Relaxed structures from a DFT study of Cl2 adsorbed on bare wurtzite ZnO(10-10)

They can include metastable forms and reference structures, such as a clean host or a free molecule. Learned potentials proposed many of the starting structures, and made any amorphous part.

A slab (Cl2O64Zn64), relaxed in r2SCAN+rVV10 with the first 64 atoms held:
130
Lattice="12.9027 0 0 0 10.3924 0 0 0 26" pbc="T T F"
O 1.611 1.972 5
O 4.837 1.972 5
O 8.062 1.972 5
O 11.288 1.972 5
O 1.611 7.168 5
O 4.837 7.168 5
O 8.062 7.168 5
O 11.288 7.168 5
Zn 1.607 0.163 5.344
Zn 4.833 0.163 5.344
Zn 8.059 0.163 5.344
Zn 11.284 0.163 5.344
Zn 1.607 5.359 5.344
Zn 4.833 5.359 5.344
Zn 8.059 5.359 5.344
Zn 11.284 5.359 5.344
Zn 3.224 2.578 5.815
Zn 6.45 2.578 5.815
Zn 9.675 2.578 5.815
Zn 12.901 2.578 5.815
Zn 3.224 7.774 5.815
Zn 6.45 7.774 5.815
Zn 9.675 7.774 5.815
Zn 12.901 7.774 5.815
O 3.22 4.541 5.964
O 6.446 4.541 5.964
O 9.671 4.541 5.964
O 12.897 4.541 5.964
O 3.22 9.737 5.964
O 6.446 9.737 5.964
O 9.671 9.737 5.964
O 12.897 9.737 5.964
O 0.003 1.941 7.765
O 3.228 1.941 7.765
O 6.454 1.941 7.765
O 9.68 1.941 7.765
O 0.003 7.137 7.765
O 3.228 7.137 7.765
O 6.454 7.137 7.765
O 9.68 7.137 7.765
Zn -0.001 5.179 7.878
Zn 3.225 5.179 7.878
Zn 6.45 5.179 7.878
Zn 9.676 5.179 7.878
Zn -0.001 10.376 7.878
Zn 3.225 10.376 7.878
Zn 6.45 10.376 7.878
Zn 9.676 10.376 7.878
Zn 1.616 2.556 8.675
Zn 4.841 2.556 8.675
Zn 8.067 2.556 8.675
Zn 11.293 2.556 8.675
Zn 1.616 7.752 8.675
Zn 4.841 7.752 8.675
Zn 8.067 7.752 8.675
Zn 11.293 7.752 8.675
O 1.612 4.53 8.758
O 4.838 4.53 8.758
O 8.064 4.53 8.758
O 11.289 4.53 8.758
O 1.612 9.726 8.758
O 4.838 9.726 8.758
O 8.064 9.726 8.758
O 11.289 9.726 8.758
O 1.608 1.924 10.546
O 4.84 1.946 10.558
O 8.057 1.939 10.572
O 11.319 1.943 10.582
Zn 11.292 5.144 10.642
Zn 1.59 5.156 10.638
Zn 4.851 5.158 10.631
Zn 8.073 5.157 10.639
O 1.603 7.134 10.561
O 4.854 7.135 10.559
O 8.064 7.137 10.567
O 11.288 7.124 10.556
Zn 1.606 10.353 10.631
Zn 4.849 10.377 10.62
Zn 8.069 10.36 10.636
Zn 11.296 10.363 10.645
Zn 3.206 2.629 11.424
Zn 9.689 2.574 11.447
Zn 3.228 7.735 11.435
Zn 9.684 7.782 11.441
Zn 12.892 7.784 11.444
Zn 0.044 2.558 11.528
Zn 6.437 2.598 11.465
O 9.676 4.534 11.549
O 12.896 4.52 11.542
O 3.226 4.583 11.517
Zn 6.456 7.771 11.453
O 3.247 9.7 11.507
O 6.459 4.556 11.551
O 0.003 9.743 11.564
O 6.444 9.736 11.566
O 9.675 9.742 11.557
Zn 3.137 0.019 13.341
O 3.185 1.963 13.255
O 12.876 7.1 13.337
Zn 6.544 0.016 13.447
O 9.678 1.944 13.37
O 6.446 1.954 13.375
O 3.246 7.12 13.363
O 9.684 7.134 13.35
O 6.433 7.156 13.387
O 0.08 1.956 13.451
Zn 3.226 5.113 13.481
Zn 12.899 5.12 13.49
Zn 6.426 5.153 13.501
Zn 9.689 5.164 13.493
Zn 0.022 10.384 13.526
Zn 9.688 10.372 13.511
Zn 11.322 2.722 13.996
Zn 8.067 2.786 13.977
Zn 1.59 7.873 13.961
Zn 4.818 7.901 14.025
Zn 8.08 7.927 13.989
Zn 11.297 7.955 13.974
Zn 4.781 2.655 14.121
Zn 1.695 2.698 14.341
O 4.835 4.509 14.296
O 11.28 4.54 14.317
O 1.611 4.579 14.292
O 8.059 4.598 14.309
O 1.644 9.688 14.264
O 8.076 9.74 14.335
O 4.886 9.774 14.331
O 11.303 9.764 14.32
Cl 4.116 0.654 15.708
Cl 2.664 2.28 16.548

A slab (Cl2O64Zn64), relaxed in r2SCAN+rVV10 with the first 64 atoms held:
130
Lattice="12.9027 0 0 0 10.3924 0 0 0 26" pbc="T T F"
O 1.611 1.972 5
O 4.837 1.972 5
O 8.062 1.972 5
O 11.288 1.972 5
O 1.611 7.168 5
O 4.837 7.168 5
O 8.062 7.168 5
O 11.288 7.168 5
Zn 1.607 0.163 5.344
Zn 4.833 0.163 5.344
Zn 8.059 0.163 5.344
Zn 11.284 0.163 5.344
Zn 1.607 5.359 5.344
Zn 4.833 5.359 5.344
Zn 8.059 5.359 5.344
Zn 11.284 5.359 5.344
Zn 3.224 2.578 5.815
Zn 6.45 2.578 5.815
Zn 9.675 2.578 5.815
Zn 12.901 2.578 5.815
Zn 3.224 7.774 5.815
Zn 6.45 7.774 5.815
Zn 9.675 7.774 5.815
Zn 12.901 7.774 5.815
O 3.22 4.541 5.964
O 6.446 4.541 5.964
O 9.671 4.541 5.964
O 12.897 4.541 5.964
O 3.22 9.737 5.964
O 6.446 9.737 5.964
O 9.671 9.737 5.964
O 12.897 9.737 5.964
O 0.003 1.941 7.765
O 3.228 1.941 7.765
O 6.454 1.941 7.765
O 9.68 1.941 7.765
O 0.003 7.137 7.765
O 3.228 7.137 7.765
O 6.454 7.137 7.765
O 9.68 7.137 7.765
Zn -0.001 5.179 7.878
Zn 3.225 5.179 7.878
Zn 6.45 5.179 7.878
Zn 9.676 5.179 7.878
Zn -0.001 10.376 7.878
Zn 3.225 10.376 7.878
Zn 6.45 10.376 7.878
Zn 9.676 10.376 7.878
Zn 1.616 2.556 8.675
Zn 4.841 2.556 8.675
Zn 8.067 2.556 8.675
Zn 11.293 2.556 8.675
Zn 1.616 7.752 8.675
Zn 4.841 7.752 8.675
Zn 8.067 7.752 8.675
Zn 11.293 7.752 8.675
O 1.612 4.53 8.758
O 4.838 4.53 8.758
O 8.064 4.53 8.758
O 11.289 4.53 8.758
O 1.612 9.726 8.758
O 4.838 9.726 8.758
O 8.064 9.726 8.758
O 11.289 9.726 8.758
O 11.285 7.119 10.546
O 1.629 1.938 10.559
O 4.839 1.94 10.567
O 8.061 1.927 10.555
O 11.279 1.937 10.561
Zn 1.623 5.18 10.619
Zn 4.844 5.163 10.636
Zn 8.07 5.167 10.645
Zn 11.282 5.156 10.63
O 1.614 7.142 10.558
O 4.831 7.135 10.572
O 8.094 7.138 10.583
Zn 8.066 10.338 10.642
Zn 1.626 10.354 10.631
Zn 4.847 10.352 10.639
Zn 11.266 10.351 10.638
Zn 0.002 2.537 11.434
Zn 6.459 2.585 11.441
Zn 9.666 2.587 11.444
Zn 6.464 7.769 11.447
Zn 12.883 7.825 11.424
Zn 3.23 2.573 11.453
O 0.021 4.502 11.506
Zn 3.211 7.794 11.466
Zn 9.722 7.752 11.53
O 6.45 9.728 11.549
O 9.67 9.714 11.542
O 0.001 9.778 11.516
O 3.218 4.539 11.566
O 6.45 4.545 11.557
O 9.68 4.545 11.564
O 3.233 9.751 11.551
O 6.459 1.935 13.35
O 9.649 1.9 13.336
Zn 12.807 5.216 13.337
O 12.861 7.158 13.254
O 0.02 1.92 13.363
O 3.207 1.958 13.388
Zn 3.324 5.212 13.444
O 3.22 7.148 13.376
O 6.452 7.137 13.37
Zn 6.464 5.174 13.511
Zn 9.699 5.185 13.527
O 9.759 7.15 13.453
Zn 0.001 10.304 13.481
Zn 3.2 10.346 13.501
Zn 9.672 10.312 13.49
Zn 6.464 10.358 13.493
Zn 1.591 2.701 14.025
Zn 4.855 2.727 13.99
Zn 11.265 2.671 13.96
Zn 8.071 2.757 13.975
Zn 8.098 7.915 13.996
Zn 4.842 7.981 13.977
Zn 1.554 7.846 14.123
O 4.851 4.54 14.335
O 11.321 4.486 14.262
O 1.665 4.574 14.331
O 8.077 4.565 14.322
O 1.609 9.7 14.296
O 8.054 9.733 14.317
O 4.834 9.793 14.309
O 11.288 9.773 14.29
Zn 11.374 7.89 14.352
Cl 0.897 5.834 15.697
Cl 12.336 7.465 16.544

A slab (Cl2O64Zn64), relaxed in r2SCAN+rVV10 with the first 64 atoms held:
130
Lattice="12.9027 0 0 0 10.3924 0 0 0 26" pbc="T T F"
O 1.611 1.972 5
O 4.837 1.972 5
O 8.062 1.972 5
O 11.288 1.972 5
O 1.611 7.168 5
O 4.837 7.168 5
O 8.062 7.168 5
O 11.288 7.168 5
Zn 1.607 0.163 5.344
Zn 4.833 0.163 5.344
Zn 8.059 0.163 5.344
Zn 11.284 0.163 5.344
Zn 1.607 5.359 5.344
Zn 4.833 5.359 5.344
Zn 8.059 5.359 5.344
Zn 11.284 5.359 5.344
Zn 3.224 2.578 5.815
Zn 6.45 2.578 5.815
Zn 9.675 2.578 5.815
Zn 12.901 2.578 5.815
Zn 3.224 7.774 5.815
Zn 6.45 7.774 5.815
Zn 9.675 7.774 5.815
Zn 12.901 7.774 5.815
O 3.22 4.541 5.964
O 6.446 4.541 5.964
O 9.671 4.541 5.964
O 12.897 4.541 5.964
O 3.22 9.737 5.964
O 6.446 9.737 5.964
O 9.671 9.737 5.964
O 12.897 9.737 5.964
O 0.003 1.941 7.765
O 3.228 1.941 7.765
O 6.454 1.941 7.765
O 9.68 1.941 7.765
O 0.003 7.137 7.765
O 3.228 7.137 7.765
O 6.454 7.137 7.765
O 9.68 7.137 7.765
Zn -0.001 5.179 7.878
Zn 3.225 5.179 7.878
Zn 6.45 5.179 7.878
Zn 9.676 5.179 7.878
Zn -0.001 10.376 7.878
Zn 3.225 10.376 7.878
Zn 6.45 10.376 7.878
Zn 9.676 10.376 7.878
Zn 1.616 2.556 8.675
Zn 4.841 2.556 8.675
Zn 8.067 2.556 8.675
Zn 11.293 2.556 8.675
Zn 1.616 7.752 8.675
Zn 4.841 7.752 8.675
Zn 8.067 7.752 8.675
Zn 11.293 7.752 8.675
O 1.612 4.53 8.758
O 4.838 4.53 8.758
O 8.064 4.53 8.758
O 11.289 4.53 8.758
O 1.612 9.726 8.758
O 4.838 9.726 8.758
O 8.064 9.726 8.758
O 11.289 9.726 8.758
O 1.614 1.935 10.559
O 4.842 1.934 10.562
O 8.066 1.933 10.559
O 11.29 1.934 10.562
Zn 1.613 5.164 10.63
Zn 4.84 5.162 10.636
Zn 8.065 5.155 10.644
Zn 11.29 5.162 10.636
O 1.614 7.131 10.555
O 4.828 7.133 10.562
O 8.066 7.129 10.563
O 11.303 7.133 10.562
Zn 4.845 10.349 10.641
Zn 8.065 10.348 10.641
Zn 11.285 10.349 10.64
Zn 1.613 10.352 10.637
Zn 0.002 2.562 11.447
Zn 3.227 2.562 11.447
Zn 6.455 2.586 11.44
Zn 9.677 2.586 11.44
Zn 6.446 7.769 11.444
Zn 9.685 7.77 11.444
O 0.006 4.525 11.54
O 3.221 4.524 11.54
Zn 0.018 7.797 11.458
Zn 3.211 7.797 11.458
O 6.454 9.729 11.548
O 9.676 9.729 11.549
O -0.001 9.754 11.547
O 3.228 9.755 11.547
O 6.448 4.543 11.555
O 9.682 4.543 11.555
O 6.458 1.939 13.35
O 9.673 1.939 13.35
O 3.23 7.149 13.34
O 12.901 7.149 13.34
O 0.024 1.942 13.375
O 3.204 1.942 13.374
Zn 3.28 5.201 13.432
Zn 12.851 5.201 13.433
O 6.443 7.137 13.361
O 9.688 7.137 13.361
Zn 6.446 5.173 13.51
Zn 9.685 5.174 13.51
Zn 0.03 10.344 13.505
Zn 3.198 10.343 13.505
Zn 6.457 10.364 13.494
Zn 9.674 10.365 13.494
Zn 4.842 2.729 13.978
Zn 11.289 2.729 13.978
Zn 1.614 2.769 14.001
Zn 8.066 2.763 13.975
Zn 8.066 7.944 13.973
Zn 4.83 7.972 13.978
Zn 11.301 7.972 13.979
Zn 1.614 7.834 14.214
O 4.83 4.543 14.313
O 11.301 4.543 14.314
O 1.614 4.619 14.28
O 8.065 4.572 14.318
O 1.614 9.694 14.313
O 4.837 9.785 14.309
O 8.065 9.755 14.312
O 11.294 9.785 14.309
Cl 1.616 6.088 16.007
Cl 1.614 7.572 17.516

A slab (Cl2O64Zn64), relaxed in r2SCAN+rVV10 with the first 64 atoms held:
130
Lattice="12.9027 0 0 0 10.3924 0 0 0 26" pbc="T T F"
O 1.611 1.972 5
O 4.837 1.972 5
O 8.062 1.972 5
O 11.288 1.972 5
O 1.611 7.168 5
O 4.837 7.168 5
O 8.062 7.168 5
O 11.288 7.168 5
Zn 1.607 0.163 5.344
Zn 4.833 0.163 5.344
Zn 8.059 0.163 5.344
Zn 11.284 0.163 5.344
Zn 1.607 5.359 5.344
Zn 4.833 5.359 5.344
Zn 8.059 5.359 5.344
Zn 11.284 5.359 5.344
Zn 3.224 2.578 5.815
Zn 6.45 2.578 5.815
Zn 9.675 2.578 5.815
Zn 12.901 2.578 5.815
Zn 3.224 7.774 5.815
Zn 6.45 7.774 5.815
Zn 9.675 7.774 5.815
Zn 12.901 7.774 5.815
O 3.22 4.541 5.964
O 6.446 4.541 5.964
O 9.671 4.541 5.964
O 12.897 4.541 5.964
O 3.22 9.737 5.964
O 6.446 9.737 5.964
O 9.671 9.737 5.964
O 12.897 9.737 5.964
O 0.003 1.941 7.765
O 3.228 1.941 7.765
O 6.454 1.941 7.765
O 9.68 1.941 7.765
O 0.003 7.137 7.765
O 3.228 7.137 7.765
O 6.454 7.137 7.765
O 9.68 7.137 7.765
Zn -0.001 5.179 7.878
Zn 3.225 5.179 7.878
Zn 6.45 5.179 7.878
Zn 9.676 5.179 7.878
Zn -0.001 10.376 7.878
Zn 3.225 10.376 7.878
Zn 6.45 10.376 7.878
Zn 9.676 10.376 7.878
Zn 1.616 2.556 8.675
Zn 4.841 2.556 8.675
Zn 8.067 2.556 8.675
Zn 11.293 2.556 8.675
Zn 1.616 7.752 8.675
Zn 4.841 7.752 8.675
Zn 8.067 7.752 8.675
Zn 11.293 7.752 8.675
O 1.612 4.53 8.758
O 4.838 4.53 8.758
O 8.064 4.53 8.758
O 11.289 4.53 8.758
O 1.612 9.726 8.758
O 4.838 9.726 8.758
O 8.064 9.726 8.758
O 11.289 9.726 8.758
O 1.654 1.942 10.56
O 4.799 1.942 10.56
O 8.105 1.942 10.56
O 11.25 1.942 10.56
Zn 1.632 5.144 10.635
Zn 4.819 5.144 10.635
Zn 8.084 5.144 10.635
Zn 11.27 5.144 10.635
O 1.627 7.122 10.552
O 4.826 7.122 10.552
O 8.078 7.122 10.552
O 11.277 7.122 10.552
Zn 1.611 10.37 10.648
Zn 4.84 10.371 10.648
Zn 8.063 10.37 10.648
Zn 11.292 10.37 10.648
Zn 0.001 2.583 11.412
Zn 6.452 2.583 11.412
Zn 0.001 7.753 11.421
Zn 3.227 7.789 11.445
Zn 6.452 7.753 11.421
Zn 9.678 7.789 11.445
O 0 4.549 11.486
O 3.226 4.502 11.525
O 6.452 4.549 11.486
O 9.677 4.502 11.526
O 0 9.702 11.522
O 6.451 9.702 11.522
Zn 3.226 2.533 11.616
Zn 9.678 2.532 11.615
O 3.226 9.746 11.563
O 9.677 9.746 11.563
O -0.001 1.909 13.204
O 6.451 1.909 13.204
O 3.226 7.048 13.33
O 9.677 7.048 13.33
O 0.001 7.052 13.319
O 6.452 7.052 13.319
Zn 0 5.069 13.43
Zn 6.451 5.069 13.43
Zn 0 0.002 13.475
Zn 3.226 0.011 13.524
Zn 6.451 0.002 13.475
Zn 9.677 0.011 13.524
Zn 3.225 5.055 13.463
Zn 9.677 5.054 13.464
O 3.225 1.965 13.551
O 9.676 1.965 13.551
Zn 1.612 7.87 13.931
Zn 4.84 7.87 13.931
Zn 8.063 7.87 13.93
Zn 11.291 7.869 13.93
O 1.606 4.477 14.219
O 4.845 4.478 14.219
O 8.057 4.478 14.22
O 11.296 4.478 14.22
O 1.607 9.681 14.231
O 4.845 9.68 14.231
O 8.058 9.68 14.23
O 11.296 9.679 14.23
Zn 1.496 2.584 14.362
Zn 4.954 2.585 14.361
Zn 7.947 2.585 14.362
Zn 11.406 2.584 14.362
Cl -0.001 2.085 16.114
Cl 6.449 2.088 16.114
